First-principles data

Ag2GeSe2S [Cmc21, no. 36]; HSE06+D3; E_f -0.23 eV atom⁻¹
ScBiSe3 [R3m, no. 160]; rev-vdW-DF2; E_f -1.03 eV atom⁻¹
Hf4CO [P21/c, no. 14]; r²SCAN; E_f -1.30 eV atom⁻¹
InMg2PN4 [Pc, no. 7]; r²SCAN; E_f -0.85 eV atom⁻¹
HgZnAsBr [Pmma]; r²SCAN; E_f -0.48 eV atom⁻¹
HfCuTlSe3 [Cmcm, no. 63]; r²SCANh; E_f -1.05 eV atom⁻¹
CuSc3Ge3 [C2/m, no. 12]; r²SCAN+rVV10; E_f -0.80 eV atom⁻¹
BiP5 [P21/m, no. 11]; r²SCAN+rVV10; E_f 0.04 eV atom⁻¹
ScAsTe [Pnma, no. 62]; r²SCAN+rVV10; E_f -1.13 eV atom⁻¹
In2Sc4N [Cmmm, no. 65]; r²SCAN+rVV10; E_f -1.03 eV atom⁻¹
Pd2Se3 [Pmmn, no. 59]; r²SCAN+rVV10; E_f -0.31 eV atom⁻¹
Y5Si2Sb2 [Cmce, no. 64]; r²SCAN; E_f -1.08 eV atom⁻¹
CrBiCaO5 [Pbca, no. 61]; r²SCAN; E_f -2.19 eV atom⁻¹
MnSmSi [P4/nmm, no. 129]; r²SCAN; E_f -0.65 eV atom⁻¹
Ca2WO5 [P21/c]; HSE; E_f -2.74 eV atom⁻¹
BeRh2Ti [Fm-3m, no. 225]; r²SCAN; E_f -0.87 eV atom⁻¹
Al3Bi5Br12 [R-3c, no. 167]; r²SCAN+rVV10; E_f -0.90 eV atom⁻¹
SnAl2O5 [C2/c, no. 15]; r²SCAN+rVV10; E_f -2.44 eV atom⁻¹
IGZO (ZnInGaO4) [P21/m, no. 11]; r²SCAN+rVV10; E_f -1.94 eV atom⁻¹
Er4C2O [R-3m]; r²SCAN+D4; E_f -1.40 eV atom⁻¹
MnSb3 [Im-3, no. 204]; r²SCAN; E_f 0.00 eV atom⁻¹
η-Cu3Ti3O; r²SCAN; E_f -0.92 eV atom⁻¹
TiMoN2 [P-6m2]; r²SCAN; E_f -1.09 eV atom⁻¹
Sr4Sb2Te [I-42d, no. 122]; HSE; E_f -1.43 eV atom⁻¹
As2Te2Se [R-3m, no. 166]; HSE06+D3; E_f -0.05 eV atom⁻¹
TaTi7C8 [Fm-3m, no. 225]; r²SCAN; E_f -0.98 eV atom⁻¹
LiAsO3 [C2/c]; r²SCAN+rVV10; E_f -1.72 eV atom⁻¹
Sc5NS4 [Immm, no. 71]; r²SCAN+rVV10; E_f -2.09 eV atom⁻¹
NaSn3Se4 [I4/mmm]; r²SCAN+rVV10; E_f -0.64 eV atom⁻¹
AgZn2GaS4 [I-42m]; r²SCANh; E_f -0.84 eV atom⁻¹
Cu2MgSn3S8 [R-3m], no spin; r²SCAN; E_f -0.66 eV atom⁻¹
Al15Mg24AsN32 [P1, no. 1], ISPIN = 1; r²SCANh; E_f -1.07 eV atom⁻¹